Computed values

BiZnAg (C2/m), +1.2% (010) biaxial strain by PET-OMat-S (machine-learned potential) => cell volume per atom 23.4 A^3/atom
Li4H16Sb3PC4O12 (P1) by HSE06+D3 => calculated band gap 5.12 eV
Zn4Cd3Te7 (Cm) by r²SCAN => bulk modulus 45 GPa
Cu8Ni2RhRu (I4/mmm) by GGA-PBEsol (remark: doubtful) => net magnetization 0.08 μ_B/atom